Simulation summary

## HfSiO4 [I41/amd], Si on Hf's site, charge +2, spin 1, about C1 symmetry, nucleus: O with 1 Si at 1.72 Å and 1 Hf at 2.38 Å, with the most spin
r²SCAN on HSE06 geometries results
remark: a lower, rearranged state exists
quadrupole coupling eQVzz/h of ¹⁷O: -12.0 MHz
net spin on the atom (in its Voronoi cell): 0.765 electrons

## the gas-phase dissociative electron attachment e⁻ + SiMe2(iBu) → SiMe2 + iBu⁻
PBE0-D3(BJ)//ωB97X-D3(BJ) results
remark: not checked against measurements
thermochemical threshold energy at 0 K: 2.76 eV

## glassy Ga2O3, O atom (neighbours Ga at 1.87 Å (which has 4 O), Ga at 1.89 Å (5 O), Ga at 2.07 Å (6 O), Ga at 2.32 Å (5 O)), defect-free, quenched sample 4
r²SCAN results
remark: not checked against measurements; a learned potential made the glass
initial-state O 1s binding-energy shift (relative to its element's mean in the defect-free film): 0.08 eV

## gallium(III) nitride, Cu replacing Ga, charge -1, spin 1/2, about Cs symmetry, nucleus: N with 3 Ga at 1.90 to 1.92 Å and 1 Cu at 2.04 Å, 2.04 Å from the atom with the most spin, mean of 2 alike
r²SCAN on HSE06 geometries results
remark: in a test radical the isotropic part was over 25% off the all-electron value
isotropic ¹⁴N hyperfine coupling a: 5.33 MHz
axial ¹⁴N hyperfine coupling b (A∥ = a + 2b): 2.57 MHz

## the reaction Ru(acac)2(CO)2* → Ru(CH3C(O)CHC(CH2)O)(acac)(CO)2* + H* on Ru(0001) precovered with 5.0 H per nm², 1.59 nm² cell, acac: acetylacetonate
RPBE//rev-vdW-DF2 results
remark: the search may have missed a lower arrangement of the layer; any barrier to entering the layer is left out
energy of the transition state relative to the gas-phase reactant: 0.80 eV

## amorphous oxide of In and Zn in the atomic ratio 5:1, O atom (bonded to 2 In and 2 Zn; 3.38 Å from the defect) at interstitial H (charge -1; as a hydroxyl; nearest metals Zn at 2.1 Å, In at 2.5 Å, In at 2.5 Å, In at 2.6 Å and In at 3.2 Å)
r²SCAN results
remark: not checked against measurements; a learned potential made the glass; it may ionize in a larger cell; metals trap two of the electrons, and in HSE06 such forms are almost never as stable as charge +1; without the cell's charged background, about 0.2 eV higher per unit of positive charge; with the core hole its sign may differ
initial-state O 1s binding-energy shift (relative to its element's mean in the defect-free film): 0.36 eV
initial-state O 1s binding-energy shift (relative to the same atom without the defect): -0.15 eV

## gas-phase dissociation MeNH2⁺ → CH2NH2⁺ + H, parent molecule: methylamine
ωB97M-V//ωB97X-D3(BJ) results
remark: not checked against measurements
dissociation energy at 0 K: 1.21 eV

## homogeneous gas-phase protolytic reaction between Pt(CH2CHCH2)2 and HCOOH producing Pt(CH2CHCH2)(HCOO) and CH3CHCH2
r²SCAN-D4//ωB97X-D3(BJ) results
remark: the same calculation in ωB97M-V missed its lab check on activation energies; part of the path wasn't followed, so the barrier may be higher
activation enthalpy at 298 K (from separated reactants, singlet path): 26.9 kJ/mol

## three-step thermal ALD of Mo on the Mo(110) surface with sequential MoOCl3, CH3CH2I and H2 exposures, doses: 10 Pa for 2 s then 100 Pa for 10 s then 100 Pa for 10 s, with 5 s purges
a mean-field microkinetic model on rev-vdW-DF2 (worse than guessing on published processes) results
remark: this model missed its lab check; saturation is unsure, as dense layers rebuild the surface; by-products leave only because the model's crowding weakens their binding; unlimited, CVD-like growth from an endless supply of gas
net Mo growth per cycle (400 °C): 0.57 atoms/nm²

## non-crystalline SiO2 with 4.1 surface OH per nm², reaction O-H* + O-MoOCl3* → (O)2MoOCl2* + HCl (later ligand exchange; following O-H* + MoOCl4 → O-MoOCl3* + HCl; the grafted Mo is bonded to one O and one OH of the surface), 1.45 nm² cell
HSE06-D3(BJ)//r²SCAN+rVV10 results
remark: r2SCAN+rVV10 missed its lab check on barriers; one patch of a glass that a learned potential made
activation barrier: 1.10 eV
reverse barrier (from the adsorbed products): 0.79 eV

## non-crystalline HfO2 with 6.7 surface OH groups per square nanometer, tetrakis(tert-butoxo)hafnium adsorbed on a full inhibitor layer of acetic acid (bound by AcOH + OH* → C2H3O2* + H2O; 6.7 per nm²), less one molecule per cell,, 1.19 nm² cell
HSE06-D3(BJ)//r²SCAN+rVV10 results
remark: not checked against measurements; crowded by its periodic images; includes a rearrangement of the surface; one patch of a glass that a learned potential made
molecular adsorption energy (negative if bound): -1.15 eV

## IGZO [R3m, No. 160], N replacing O, on the 3a site with 3 Ga neighbours at a mean 1.91 Å, with the pure elements as reservoirs
rev-vdW-DF2 with HSE06 band edges results
remark: not checked against measurements
formation energy with Fermi level in mid gap: 4.25 eV
most stable charge with Fermi level in mid gap: 0.00 e

## TaGe2 [P6222], r2SCAN structure
r²SCAN + Boltzmann transport with a constant mean free path results
remark: this method missed its lab check
ordinary weak-field Hall coefficient at 295 K (negative if electron-like) (field along a): 3.63 ×10⁻¹⁰ m³/C
ordinary weak-field Hall coefficient at 295 K (negative if electron-like) (field along c): 4.73 ×10⁻¹⁰ m³/C
ordinary weak-field Hall coefficient at 295 K (negative if electron-like) (averaged over directions): 3.99 ×10⁻¹⁰ m³/C

## an O vacancy in a stack of amorphous SiO2 between W(110) electrodes with 1.8 more O per nm², 3.9 Å from the electrode's outer plane at interface 1, in the amorphous SiO2, at a site bonded to 2 Si, 8.8×10¹³ per cm²
HSE results
remark: one site in one model; only its sign was checked against measurements
shift of the electron barrier (positive if the effective work function rises): -0.06 eV

## bcc Nb Σ5 (210)[001] symmetrical tilt grain boundary with Co impurity, substituting for Nb 3.4 Å from the boundary plane, one solute atom per 0.98 nm²
r²SCAN results
remark: this method missed its lab check; the two sides sheared, so it depends on the coverage
segregation energy from a substitutional site in bulk Nb (negative if bound): -0.06 eV

## free-standing slab model of the anatase (I41/amd) TiO2 (101) surface containing 2 cation layers, bare
one-shot HSE06 on r²SCAN+rVV10 orbitals and geometries results
remark: not checked against measurements; one-shot gaps come out too wide in this compound; the k-mesh can miss a band edge
electron affinity (mean of both faces): 3.88 eV
computed band gap (counting any surface states): 4.83 eV

## β-trisilicon tetranitride, Zn interstitial defect, charge +2, no free-carrier scattering, 1e20 defects/cm³, averaged over directions
PBEsol (partly with r²SCAN force constants) + T-matrix and Boltzmann transport results
remark: the same calculation in r2SCAN missed its lab check on dopants that give free carriers; the defect's scattering is probably a little low; this method makes the pure crystal's conductivity far too high; rough, as an atom is too loosely held to be harmonic
lattice thermal conductivity at 300 K (free paths limited by boundaries to 20 nm): 20.1 W/(m K)
lattice thermal conductivity at 300 K (free paths limited by boundaries to 100 nm): 43.8 W/(m K)
lattice thermal conductivity at 300 K (free paths limited by boundaries to 1000 nm): 76.5 W/(m K)

## gaseous NiCl2(NH3), name: amminedichloronickel
B2GP-PLYP-D3(BJ)//ωB97X-D3(BJ) results
remark: not checked against measurements; a ground state's spin is unsure
adiabatic ionization energy: 9.91 eV

## bare Si(100), with buckled dimers (p(2×2)), reaction Ge2H6 → GeH2(GeH3)* + H*, 1.18 nm² cell
r²SCAN+rVV10 results
length of the new Ge-Si bond in the product: 2.39 Å
length of the new H-Si bond in the product: 1.50 Å

## amorphous oxide with a metal composition of In:Ga:Zn = 3:1:1, O atom (bonded to 1 In, 1 Ga and 1 Zn; 3.30 Å from the defect) at an O vacancy holding one H (charge -1; as H on metal; the missing O was bonded to 2 In and 2 Zn; nearest metals Zn at 2.0 Å, In at 2.3 Å, In at 2.4 Å, Ga at 2.5 Å and Zn at 2.6 Å)
r²SCAN results
remark: such values missed their lab check; a learned potential made the glass; it may ionize in a larger cell; metals trap two of the electrons, and in HSE06 such forms are almost never as stable as charge +1
quadrupole coupling C_Q of ¹⁷O: 4.21 MHz
field-gradient asymmetry η: 0.12

## hydroxylated monoclinic ZrO2(-111), with 4.5 bridging OH per nm², surface Zr atom (bonded to 6 O, and to Br of the adsorbate; 1.7 Å below the adsorbate-free surface's top heavy atom) beside reacted HBr (split into Br (on Zr) and H (on O)), coverage 0.75 per nm²
HSE06 ΔSCF on r²SCAN+rVV10 geometries results
remark: its lab check passed, but had no case like this; other products may be lower; less sure for a transition metal in a compound
core-level Zr 3d5/2 binding-energy shift (relative to the substrate's own line): 0.09 eV

## D019 MoRh3 [P63/mmc], averaged over orientations, single crystal with fully diffuse surfaces
PBEsol + a Boltzmann size-effect model results
remark: not checked against measurements; its bulk resistivity comes from a calculation that missed its lab check
square-wire resistivity at 295 K (5 nm wide): 36.7 μΩ cm
square-wire resistivity at 295 K (10 nm wide): 27.1 μΩ cm
square-wire resistivity at 295 K (20 nm wide): 22.1 μΩ cm
square-wire resistivity at 295 K (50 nm wide): 19.1 μΩ cm

## Si0.5Ge0.5(100)-2×1 capped with one Cl per dimer atom, etch step (*Si)2GeCl2 + Cl2(g) → (*Si)GeCl3 + *SiCl (Cl2 breaking the Ge-Si back bond; once the site has reacted with 1 Cl2), at a site where one Ge atom starts bonded to Cl at 2.14, Cl at 2.24, Si at 2.37, Si at 2.46 Å, 1.22 nm² cell
HSE06-D3(BJ)//r²SCAN+rVV10 results
remark: r2SCAN+rVV10 missed its lab check on barriers; a lower path may exist; includes the strain of a crowded layer; one random arrangement of the alloy
activation barrier (from the adsorbed state): 0.73 eV
transition-state energy (relative to the separated reactants): 0.51 eV
reverse barrier: 2.89 eV
overall barrier (largest rise from any state to a later one): 0.73 eV

## fluorite-type CoSi2 [Fm-3m], Ta on Co's site next to a vacancy of Co, in the lowest form on its migration path
GGA-PBEsol results
remark: not checked against measurements
lowest principal value of the elastic dipole (positive if it expands the crystal): 7.4 eV
middle principal value of the elastic dipole (positive if it expands the crystal): 12.0 eV
highest principal value of the elastic dipole (positive if it expands the crystal): 12.2 eV

## hydroxylated (0001) surface of α-Al2O3 with a bridging OH density of 15.3 nm⁻², F atom (bonded to C; one of 3 alike) of intact adsorbed CF3COOH, coverage 0.73 per nm²
r²SCAN ΔSCF on r²SCAN+rVV10 geometries results
remark: not checked against measurements; partly dissociated, with a bond stretched by over 18%
core-level F 1s binding-energy shift (relative to F bonded to C in gaseous CF3COOH): -1.93 eV
initial-state part of the F 1s shift (relative to F bonded to C in gaseous CF3COOH): -1.25 eV
final-state (screening) part of the F 1s shift (relative to F bonded to C in gaseous CF3COOH): -0.68 eV

## Σ3 (111) symmetric tilt grain boundary about the [1-10] axis in CsCl-type NiAl, with Si substituting for Ni, 3.52 solute atoms per nm²
PBEsol + Landauer transport results
remark: the same calculation in r2SCAN missed its lab check on pure metals' clean boundaries; may not be converged
specific resistance added to the clean boundary's: 0.365 fΩ m²
specific resistance: 1.04 fΩ m²
mean electron reflection probability: 53.1 %
Landauer conductance per area: 0.5088 ×10¹⁵ S/m²

## amorphous In-Ga-Zn oxide (In:Ga:Zn = 1:1:4), O atom (neighbours Zn at 1.93 Å (which has 4 O), Zn at 1.95 Å (4 O), Zn at 1.99 Å (4 O), Zn at 2.03 Å (3 O); 2.96 Å from the defect) at an O vacancy (charge 0; the missing O was bonded to 1 In, 1 Ga and 1 Zn; nearest metals In at 1.1 Å, Zn at 1.8 Å, Ga at 2.9 Å, Zn at 3.1 Å and Zn at 3.3 Å)
r²SCAN results
remark: such values missed their lab check; a learned potential made the glass
quadrupole coupling C_Q of ¹⁷O: 1.43 MHz
field-gradient asymmetry η: 0.32

## zinc and hafnium co-doped zinc blende AlN, 25 at.% Zn and 25 at.% Hf on the cation sublattice, stress-free, one quasi-random Al24Zn12Hf12N48 cell
GGA-PBEsol results
remark: not checked against measurements
lattice constant a: 4.559 Å

## bare C54-TiSi2(001), O atom (bonded to O, and to Si of the surface) of intact adsorbed O2, coverage 0.64 per nm²
r²SCAN ΔSCF on r²SCAN+rVV10 geometries results
remark: its lab check passed, but had no case like this; the thin slab distorts; the surface is metastable, as it has a lower form; at best metastable, as a reacted form is lower
core-level O 1s binding energy (from the Fermi level, calibrated to one measured line): 531.47 eV

## bare Cu(111) versus amorphous Si3N4 with 4.3 NH2 and 4.3 NH per nm², initial uptake of tetrakis(tert-butoxo)hafnium after the inhibitor aniline (100 Pa; a layer with a one-molecule gap in each cell wherever it stays), precursor at 10 Pa
transition-state theory on optB88-vdW//r²SCAN+rVV10 (no better than guessing on published processes) results
remark: r2SCAN+rVV10 missed its lab check on sticking probabilities; first steps on ideal surfaces, not a film's selectivity; one patch of a glass that a learned potential made; the slab has a lower form; this approach missed its lab check on selectivity; uptake on Cu(111) is rough
log10 of the uptake rate on Cu(111) over that on Si3N4 (150 °C): -0.5

## titanium monosilicide [Pnma, No. 62], N interstitial defect, most stable site, N next to 4 Ti and 2 Si, N taken from N2 gas
PBEsol on rescaled r²SCAN geometries results
remark: not checked against measurements
solution energy (without zero-point energy): 0.21 eV
solution energy (with zero-point energy from r2SCAN): 0.21 eV

## gaseous Sb(vinyl)3
PBE0-D3(BJ) results
Sb-C distance (centre to ligand): 2.136 Å
intrinsic atomic orbital charge on the central Sb: 0.75 e
Bader charge on the central Sb: 1.16 e